## monoclinic P21/c ZrO2 with 3.12% cation-site Sr doping and 1.56% of O sites vacant for charge compensation, clamped to the polar phase's (111) plane at +2% biaxial strain, in its own lowest orientation, one quasi-random Zr31SrO63 cell
HSE06 on r²SCAN+rVV10 geometries results
remark: not checked against measurements
computed energy band gap (counting any defect levels): 5.13 eV

## pair of neutral Na and Rb atoms in vacuum, lowest electronic state found
scalar-relativistic r²SCAN results
gap from the lowest to the next electron configuration found with the atoms 3 Å apart: 0.83 eV

## pristine Mo(110) against a β-Si3N4(0001) surface carrying 6.0 OH and 6.0 NH groups per nm², initial uptake of MoCl5 after the inhibitor ethanol (100 Pa; a layer with a one-molecule gap in each cell wherever it stays), precursor at 10 Pa
transition-state theory on rev-vdW-DF2//r²SCAN+rVV10 (no better than guessing on published processes) results
remark: this method missed its lab check on sticking probabilities; first steps on ideal surfaces, not a film's selectivity; the slab has a lower form; this approach missed its lab check on selectivity; uptake on Mo(110) is rough; uptake on hydroxylated Si3N4 may be too high
log₁₀(r(Mo(110))/r(hydroxylated Si3N4)), T = 250 °C: 6.5
log₁₀(r(Mo(110))/r(hydroxylated Si3N4)), T = 400 °C: 6.0
log₁₀(r(Mo(110))/r(hydroxylated Si3N4)), T = 550 °C: 5.7

## bare Co(0001), tetrakis(dimethylamido)hafnium adsorbed on a full inhibitor layer of 3-hexyne (bound by hexyne → C6H9* + ½ H2; 3.4 per nm²), less one molecule per cell,, 1.47 nm² cell
r²SCAN+rVV10 results
remark: not checked against measurements
molecular adsorption energy, E(surface + molecule) − E(surface) − E(molecule): -0.89 eV

## amorphous SiO2/amorphous InGaZnO4 heterostructure, Zn atom (bonded to 4 O at 1.93 to 2.13 Å; 4.1 Å from the defect's centre; 3.2 Å into the amorphous InGaZnO4 from the interface) at a Ga vacancy with added H (charge 0; 2.8 Å into the amorphous InGaZnO4 from the interface) in a stack
r²SCAN ΔSCF on HSE06 geometries results
remark: atoms' shifts narrowly missed their lab check; one small model of the interface; includes a wider rearrangement of the stack
E_B(Zn 2p, with defect) − E_B(Zn 2p, same atom without defect): -0.02 eV

## clean Ru(0001), reaction Cl* + SiH3* → SiH3Cl (ligand's removal by a reducing agent's fragment; following SiH3Cl → SiH3* + Cl*; the grafted Si is bonded to three Ru of the surface), 1.01 nm² cell
transition-state theory on rev-vdW-DF2//r²SCAN+rVV10 results
remark: not checked against measurements; other bonds change too; the products lie above the transition state
log10 of the rate constant in s⁻¹ from the start of the path at 100 °C: 2.3
log10 of the rate constant in s⁻¹ from the start of the path at 200 °C: 4.7
log10 of the rate constant in s⁻¹ from the start of the path at 300 °C: 6.2
log10 of the rate constant in s⁻¹ from the start of the path at 400 °C: 7.2

## bare TiN(100), reaction RuCp2 → C10H9Ru* + H* (by C-H scission, with the H going to the surface's N; RuCp2 = bis(cyclopentadienyl)ruthenium) at a full inhibitor layer of trimethoxy(propyl)silane (bound by Si(nPr)(OMe)3 → SiC5H13O2* + CH3O*; 1.7 per nm²), less one molecule per cell,, 1.78 nm² cell
rev-vdW-DF2//r²SCAN+rVV10 results
remark: not checked against measurements
transition-state energy relative to the separated reactants: 0.31 eV
ΔE‡ (from the adsorbed state): 1.06 eV
ΔE_TS, inhibited minus uninhibited surface, each at its best site: -0.10 eV
reaction energy to the adsorbed products, relative to the separated reactants: 0.14 eV

## AsH3 adsorbed on β-Si3N4(0001) with 6.0 OH and 6.0 NH per nm², coverage 0.67 per nm², intact
r²SCAN+rVV10 results
remark: the surface is metastable, as it has a lower form
nearest nonbonded approach of adsorbate As to surface O: 3.24 angstrom
largest change in arsenic-hydrogen bond length on adsorption: -0.002 angstrom